Simulation summary

bond scission of adsorbed CH$_{2}$NH$_{2}$ that gives CH$_{2}$NH* and H* on ruthenium (0001) by harmonic transition-state theory on RPBE//rev-vdW-DF2 → log10 of the forward rate constant in s⁻¹ at 200 °C 2.4, log10 of the forward rate constant in s⁻¹ at 300 °C 4.3, log10 of the forward rate constant in s⁻¹ at 400 °C 5.6, log10 of the reverse rate coefficient in s⁻¹ per surface site at 300 °C, for unit coverages of the reacting species 1.7
H transfer from N$_{2}$H$_{4}$* to Me-amd* to form HMe-amd* and NH$_{2}$NH* on Rh(111), HMe-amd: N,N'-dimethylacetamidine, Me-amd: N,N'-dimethylacetamidinate by harmonic transition-state theory on optB88-vdW//rev-vdW-DF2 (remark: the same calculation in rev-vdW-DF2 missed its lab check on barriers) → 200 °C forward rate constant per site at unit coverages, log10(k/s⁻¹) 6.4, 300 °C forward rate constant per site at unit coverages, log10(k/s⁻¹) 7.1, 400 °C forward rate constant per site at unit coverages, log10(k/s⁻¹) 7.6, log10 of the reverse rate coefficient in s⁻¹ per surface site at 300 °C, for unit coverages of the reacting species 7.0
surface reaction RhCl(PF3)2(ads) + H(ads) → Rh(PF3)2(ads) + HCl(ads) on the Si-terminated (011) surface of MnP-type RhSi (lattice parameters b < a < c) by harmonic transition-state theory on r2SCAN+rVV10//rev-vdW-DF2 (remark: the same calculation in rev-vdW-DF2 missed its lab check on barriers) → 200 °C forward rate constant per site at unit coverages, log10(k/s⁻¹) -1.9, 300 °C forward rate constant per site at unit coverages, log10(k/s⁻¹) 0.9, 400 °C forward rate constant per site at unit coverages, log10(k/s⁻¹) 2.8, log10 of the reverse rate coefficient in s⁻¹ per surface site at 300 °C, for unit coverages of the reacting species 7.3
reaction H2* → 2 H* on Al-terminated θ-CuAl2(001) by harmonic transition-state theory on optB88-vdW//rev-vdW-DF2 (remark: the same calculation in rev-vdW-DF2 missed its lab check on barriers) → log10 of the forward rate constant in s⁻¹ at 200 °C 3.5, log10 of the forward rate constant in s⁻¹ at 300 °C 4.5, log10 of the forward rate constant in s⁻¹ at 400 °C 5.2, log10 of the reverse rate coefficient in s⁻¹ per surface site at 300 °C, for unit coverages of the reacting species 5.5, log10 of the reactive sticking probability at 300 °C -6.7
the reaction SiCl2N(C(CH3)(NCH(CH3)2))(CH(CH3)2)* → SiClN(C(CH3)(NCH(CH3)2))(CH(CH3)2)* + Cl* on Co/Si-terminated CoSi2(110) by harmonic transition-state theory on RPBE//rev-vdW-DF2 (remark: the saddle has no imaginary mode on a rigid slab) → log10 of the forward rate constant in s⁻¹ at 200 °C 8.5, log10 of the forward rate constant in s⁻¹ at 300 °C 9.4, log10 of the forward rate constant in s⁻¹ at 400 °C 9.9, log10 of the reverse rate coefficient in s⁻¹ per surface site at 300 °C, for unit coverages of the reacting species 6.6
bond scission of adsorbed BHCl$_{2}$ that gives BCl$_{2}$* and H* on molybdenum (110) by harmonic transition-state theory on RPBE//rev-vdW-DF2 → log10 of the forward rate constant in s⁻¹ at 200 °C 9.1, log10 of the forward rate constant in s⁻¹ at 300 °C 9.9, log10 of the forward rate constant in s⁻¹ at 400 °C 10.5, log10 of the reverse rate coefficient in s⁻¹ per surface site at 300 °C, for unit coverages of the reacting species 10.2, log10 of the reactive sticking probability at 300 °C 0.0
the reaction MoO(OH)Cl2* → MoOCl2* + OH* on Si-terminated tetragonal MoSi2(112) by harmonic transition-state theory on RPBE//rev-vdW-DF2 → log10 of the forward rate constant in s⁻¹ at 200 °C 12.5, log10 of the forward rate constant in s⁻¹ at 300 °C 12.5, log10 of the forward rate constant in s⁻¹ at 400 °C 12.6, log10 of the reverse rate coefficient in s⁻¹ per surface site at 300 °C, for unit coverages of the reacting species 4.6
splitting of adsorbed cyclo[CH(SiI$_{3}$)CHCHCHCH] into adsorbed Cp and adsorbed SiI$_{3}$ on the Si-terminated (10-12) facet of NbSi$_{2}$ by harmonic transition-state theory on optB88-vdW//rev-vdW-DF2 (remark: the same calculation in rev-vdW-DF2 missed its lab check on barriers) → log10 of the forward rate constant in s⁻¹ at 200 °C 6.5, log10 of the forward rate constant in s⁻¹ at 300 °C 7.9, log10 of the forward rate constant in s⁻¹ at 400 °C 8.9, log10 of the reverse rate coefficient in s⁻¹ per surface site at 300 °C, for unit coverages of the reacting species -0.1, log10 of the reactive sticking probability at 300 °C -0.1